DFT results

With the Bethe-Salpeter equation for an X-ray absorption spectrum (on r2SCAN's bands), we obtain for orthorhombic (SF3)(BF4) (space group Pnma, #62) (element: S) a X-ray absorption cross section at the first maximum of the sulfur K edge from the Bethe–Salpeter equation of 1.43 Mb.